Calculated properties

perovskite cell of 8 SrTiO3 units with co-substitution of 6 Sr by Ba and 6 Ti by Hf, one quasi-random cell, stress-free, space group Cm, pseudocubic axes a ≤ b ≤ c
functional: LDA
remark: not checked against measurements
lattice constant a: 4.059 Å
lattice constant b: 4.059 Å
lattice constant c: 4.075 Å
volume per formula unit: 67.15 Å³
mean bond angle at the anions that join octahedra: 169.0 degrees
largest deviation of a cell angle from 90°: 0.1 degrees

polar orthorhombic HfO2 (space group Pca2_1) with 3.12% of the cations replaced by Al and 3.12% by P, stress-free, one quasi-random Hf30AlPO64 cell
functional: r²SCAN+rVV10
remark: not checked against measurements; a more distorted form of the stress-free polar phase is lower
lattice constant a: 5.244 Å
lattice constant b: 5.010 Å
lattice constant c: 5.041 Å

perovskite cell of 8 BaTiO3 units with co-substitution of 1 Ti by Zn and 2 Ba by La, lowest arrangement found, stress-free, space group Cm, pseudocubic axes a ≤ b ≤ c
functional: LDA
remark: not checked against measurements
lattice constant a: 3.916 Å
lattice constant b: 3.941 Å
lattice constant c: 3.941 Å
volume per formula unit: 60.83 Å³
mean bond angle at the anions that join octahedra: 173.8 degrees
largest deviation of a cell angle from 90°: 0.3 degrees

perovskite-phase BaTiO3 with C occupying 1 of the Ti sites in 8 formula units, stress-free, space group R3m, pseudocubic axes a ≤ b ≤ c
functional: r²SCAN+rVV10
remark: not checked against measurements; functionals give different forms of the perovskite cell
lattice constant a: 4.020 Å
lattice constant b: 4.020 Å
lattice constant c: 4.020 Å
volume per formula unit: 64.94 Å³
mean bond angle at the anions that join octahedra: 167.5 degrees
largest deviation of a cell angle from 90°: 0.7 degrees

Na-Al co-doped h-BN-like ZnO (25% Na, 25% Al of cation sites), constrained to be planar, stress-free, one quasi-random Zn24Na12Al12O48 cell
functional: LDA
remark: not checked against measurements
lattice constant a: 3.454 Å
lattice constant c: 4.238 Å

TiO2:La (rutile, 2 La_Ti + 1 V_O in 8 f.u.), lowest arrangement found, (110) film clamped to the lattice of SnO2, space group P1, the ideal rutile cell's axes a ≤ b
functional: PBEsol
remark: not checked against measurements; the rutile cell is probably only metastable; the rutile cell is partly reconstructed; for one orientation of the dopants; the film keeps a shear from its dopants' order
lattice constant a: 4.896 Å
lattice constant b: 5.074 Å
lattice constant c: 3.245 Å

rock salt Zn0.67Mg0.33O with Ti on 4.17% of the cation sites and compensating vacancies on 4.17% of the cation sites, stress-free, one quasi-random Zn28Mg16Ti2O48 cell
functional: r2SCAN
remark: not checked against measurements
lattice constant a: 4.246 Å

polar orthorhombic HfO2 (space group Pca2_1) with 3.12% of the cations replaced by Sr and 3.12% by W, stress-free, one quasi-random Hf30SrWO64 cell
functional: PBEsol
remark: not checked against measurements
lattice constant a: 5.241 Å
lattice constant b: 5.032 Å
lattice constant c: 5.059 Å